Computed values

| formula | symmetry | system | functional | remark | result |
|---|---|---|---|---|---|
| trigonal WSTe | P-3m1 | - | B1WC | - | computed band gap 1.0 eV |
| tetragonal Mg3SeTe2 | I-4m2 | - | PET-MAD-S 1.6+D3(BJ) (machine-learned potential) | - | enthalpy of formation -1.2 eV per atom |
| CsCo2P2 | I4/mmm | -0.8% uniaxial strain along [001] | PET-OMat-S (machine-learned potential) | - | volume per atom 20 Å3/atom |
| rhombohedral Mg3In2O6 | R3m | - | r²SCAN | - | volume per atom 13 Å3/atom |
| tetragonal Sr3Sc2O6 | I4/mmm | - | LDA | - | computed minimum vertical band gap 2.483 eV |
| trigonal Be3Hg2ZnTe6 | P3m1 | - | revTPSS | doubtful: it includes the strain energy of another functional's geometry | enthalpy of formation -0.2 eV per atom |
| YRhIn2 | Cmcm | - | v2-sregTM | - | computed band gap 0.0 eV |
| SrY2P | R-3m | - | GGA-PBEsol | - | enthalpy of formation -0.7 eV per atom |
| Si2GeSn | R-3m | - | TM | - | computed band gap 0.0 eV |
| W3Rh | Fm-3m | - | MS2 | - | volume per atom 15 Å3/atom |
| Zn3SSeTe | Imm2 | - | revTPSS | - | computed band gap 1.3 eV |
| monoclinic ordered K0.5Na0.5NbO3 | Pm | - | LDA | doubtful: it includes the strain energy of another functional's geometry | enthalpy of formation -2.9 eV per atom |
| tetragonal TiTa2Nb3 | P4/mmm | +3% uniaxial strain along [110] | CHGNet 0.3.0 (machine-learned potential) | without LO-TO splitting | maximum zone-center phonon frequency (no LO-TO splitting) 143 cm-1 |
| Ag3TaSe4 | P-43m | - | TASK | - | computed minimum vertical band gap 2.550 eV |
| Mg3ZnTe4 | P-43m | +4.5% biaxial strain in the (111) plane | AM05 | - | wavenumber of the lowest-lying optical phonon at the Brillouin zone centre (negative if imaginary) 58.23 cm-1; relative permittivity εr (electronic contribution, averaged over directions) 6.293; polarization-averaged long-wavelength refractive index 2.509 |
| triclinic ordered SeIBr0.75Cl0.25 | P1 | - | r2SCANh | - | computed band gap 1.6 eV |
| monoclinic ordered In0.5Ga1.5CuO3 | C2/m | - | N12 | - | volume per atom 12 Å3/atom |
| trigonal KCdSbCl6 | P312 | -3% biaxial strain in the (0001) plane | r²SCAN | without LO-TO splitting | maximum zone-center phonon frequency (no LO-TO splitting) 253 cm-1 |
| tetragonal Co6CuRuAl4 | I4mm | - | BEEF-vdW | - | volume per atom 12 Å3/atom |
| orthorhombic ordered Sr0.5Ca0.5Ru2P2 | Cmmm | - | GGA-PBEsol | - | enthalpy of formation -0.9 eV per atom |
| tetragonal Ga4BiSb3 | I4mm | - | vdW-DF-cx | doubtful: it includes the strain energy of another functional's geometry | enthalpy of formation 0.1 eV per atom |
| rhombohedral ordered Cd0.5Zn0.5Se0.5Te0.5 | R3m | - | PBE0 | - | computed band gap 2.3 eV |
| rhombohedral InAlO3 | R-3 | - | GGA-PBEsol | - | wavenumber of the lowest-lying optical phonon at the Brillouin zone centre (negative if imaginary) 142.7 cm-1; relative permittivity εr (electronic contribution, averaged over directions) 4.179; lattice thermal conductivity at 300 K, averaged over x, y and z 12.40 W/mK; phonon thermal conductivity κph in the plane normal to c at 300 K 11.91 W/mK; lattice thermal conductivity parallel to c (300 K) 13.37 W/mK; isotopically pure lattice thermal conductivity κ_pure at 300 K, averaged over x, y and z 12.41 W/mK |
| orthorhombic Swarts reagent (SbF3) | Ama2 | at 0.5 GPa | rVV10 | - | wavenumber of the lowest-lying optical phonon at the Brillouin zone centre (negative if imaginary) 64.43 cm-1 |
| trigonal Pd9InSn2 | P-3m1 | - | optPBE-vdW | - | enthalpy of formation -0.4 eV per atom |
| tetragonal NiRh2Ga3 | P4/mmm | - | rSCAN | - | computed band gap 0.0 eV |
| Cd2Hg2SSe2Te | C2 | - | r²SCAN | - | highest Γ-point phonon frequency of the simulation cell 261.8 cm-1; energy of mixing ΔE_mix (reference states: Cd4SSe2Te and Hg4SSe2Te, both in space group I-42m) 3.939 meV/atom |
| monoclinic Ag2SnPbBr6 | Cm | +2% biaxial strain in the (001) plane, other dimensions held | GGA-PBEsol | - | wavenumber of the lowest-lying optical phonon at the Brillouin zone centre (negative if imaginary) 17.51 cm-1; relative permittivity εr (electronic contribution, averaged over directions) 4.550; polarization-averaged long-wavelength refractive index 2.133 |
| trigonal NbWSiC3 | P3m1 | +1.6% biaxial strain in the (10-10) plane | HSE | - | computed band gap 0.0 eV |
| tetragonal CaIrMnSi2 | I-4m2 | - | GGA-PBEsol | without LO-TO splitting | maximum zone-center phonon frequency (no LO-TO splitting) 387 cm-1 |
| rhombohedral SrCdSn2O6 | R3 | - | HISS | - | computed band gap 4.2 eV |
| Cs2SnS2O8 | R-3m | - | GGA-PBEsol | - | enthalpy of formation -1.7 eV per atom |